formula & symmetry & theory & result \\
\hline
RhInSr2O6 & P21/c & DFT (r2SCAN) & electron DOS effective mass 3.3 m_e; effective DOS Nc (T = 300 K) 1.5e+20 per cm³; separation between the lowest conduction band and the next one of the same spin 0.01 eV; hole effective mass 8.4 m_e; valence band DOS mass 9.4 m_e; valence band effective density of states Nv at room temperature 7.2e+20 per cm³ \\
GaFeCrTi & F-43m & DFT (r2SCAN) & electron DOS effective mass 3.6 m_e; effective DOS Nc (T = 300 K) 1.7e+20 per cm³; separation between the lowest conduction band and the next one of the same spin 0.49 eV; separation between Ec↑ and Ec↓ 0.41 eV; hole effective mass 0.52 m_e; valence band DOS mass 0.66 m_e \\
Ti17O24N6 & C2 & r2SCAN+U & electron DOS effective mass 8.4 m_e; effective DOS Nc (T = 300 K) 6.1e+20 per cm³; separation between the lowest conduction band and the next one of the same spin 0.00 eV; hole effective mass 9.9 m_e; valence band DOS mass 9.7 m_e; valence band effective density of states Nv at room temperature 7.6e+20 per cm³ \\
Zr3BaO4F6 & Fm-3m & DFT (r2SCAN) & electron DOS effective mass 10 m_e; effective DOS Nc (T = 300 K) 8e+20 per cm³; energy separation between the two lowest conduction bands 0.00 eV; hole effective mass 32 m_e; valence band DOS mass 23 m_e; valence band effective density of states Nv at room temperature 2.8e+21 per cm³ \\
TaInSr2O6 & Fm-3m & DFT (r2SCAN) & electron DOS effective mass 8.7 m_e; effective DOS Nc (T = 300 K) 6.4e+20 per cm³; energy separation between the two lowest conduction bands 0.00 eV; hole effective mass 2.0 m_e; valence band DOS mass 6.0 m_e; valence band effective density of states Nv at room temperature 3.6e+20 per cm³ \\
Fr3KSe2O6 & P-3m1 & DFT (r2SCAN) & electron DOS effective mass 9.5 m_e; effective DOS Nc (T = 300 K) 7.4e+20 per cm³; energy separation between the two lowest conduction bands 0.00 eV; hole effective mass 5.5 m_e; valence band DOS mass 16 m_e; valence band effective density of states Nv at room temperature 1.6e+21 per cm³ \\
Ca3P6O6N8 & P-3 & DFT (r2SCAN) & electron DOS effective mass 0.96 m_e; effective DOS Nc (T = 300 K) 2.4e+19 per cm³; energy separation between the two lowest conduction bands 0.57 eV; hole effective mass 1.6 m_e; valence band DOS mass 2.8 m_e; valence band effective density of states Nv at room temperature 1.2e+20 per cm³ \\
iron(III) phosphate-II & - & r2SCAN+U & electron DOS effective mass 14 m_e; effective DOS Nc (T = 300 K) 1.3e+21 per cm³; separation between the lowest conduction band and the next one of the same spin 0.13 eV; hole effective mass 2.0 m_e; valence band DOS mass 2.5 m_e; valence band effective density of states Nv at room temperature 1e+20 per cm³ \\
ordered Hg0.25Cd0.75F2 & Pm-3m & DFT (r2SCAN) & electron DOS effective mass 0.40 m_e; effective DOS Nc (T = 300 K) 6.4e+18 per cm³; energy separation between the two lowest conduction bands 3.84 eV; hole effective mass 3.9 m_e; valence band DOS mass 7.8 m_e; valence band effective density of states Nv at room temperature 5.5e+20 per cm³ \\
LaTlFr2I6 & Fm-3m & r2SCAN+rVV10 & electron DOS effective mass 27 m_e; effective DOS Nc (T = 300 K) 3.6e+21 per cm³; energy separation between the two lowest conduction bands 0.00 eV; hole effective mass 0.54 m_e; valence band DOS mass 1.3 m_e; valence band effective density of states Nv at room temperature 3.5e+19 per cm³ \\
Cd2CaCs2Se4 & C2/m & r2SCAN+rVV10 & electron DOS effective mass 0.26 m_e; effective DOS Nc (T = 300 K) 3.3e+18 per cm³; energy separation between the two lowest conduction bands 0.82 eV; hole effective mass 0.99 m_e; valence band DOS mass 1.6 m_e; valence band effective density of states Nv at room temperature 4.8e+19 per cm³ \\
ThAg2Cs2S4 & C2/m & r2SCAN+rVV10 & electron DOS effective mass 0.83 m_e; effective DOS Nc (T = 300 K) 1.9e+19 per cm³; energy separation between the two lowest conduction bands 0.52 eV; hole effective mass 1.2 m_e; valence band DOS mass 3.3 m_e; valence band effective density of states Nv at room temperature 1.5e+20 per cm³ \\
KNaAmF6 & P-1 & DFT (r2SCAN) & electron DOS effective mass 16 m_e; effective DOS Nc (T = 300 K) 1.6e+21 per cm³; separation between the lowest conduction band and the next one of the same spin 0.01 eV; separation between Ec↑ and Ec↓ 1.90 eV; valence band DOS mass 17 m_e; valence band effective density of states Nv at room temperature 1.8e+21 per cm³ \\
TaCoBa2O6 & I4/mmm & r2SCAN+U & electron DOS effective mass 9.1 m_e; effective DOS Nc (T = 300 K) 6.9e+20 per cm³; separation between the lowest conduction band and the next one of the same spin 0.00 eV; hole effective mass 1.4 m_e; valence band DOS mass 2.0 m_e; valence band effective density of states Nv at room temperature 7.3e+19 per cm³ \\
CuAlTeO6 & P42nm & DFT (r2SCAN) & electron DOS effective mass 17 m_e; effective DOS Nc (T = 300 K) 1.7e+21 per cm³; separation between the lowest conduction band and the next one of the same spin 0.00 eV; hole effective mass 1.6 m_e; valence band DOS mass 1.5 m_e; valence band effective density of states Nv at room temperature 4.7e+19 per cm³ \\
InBiTe3 & P21/m & r2SCAN+rVV10 & electron DOS effective mass 0.51 m_e; effective DOS Nc (T = 300 K) 9e+18 per cm³; energy separation between the two lowest conduction bands 0.45 eV; hole effective mass 0.78 m_e; valence band DOS mass 2.0 m_e; valence band effective density of states Nv at room temperature 6.9e+19 per cm³ \\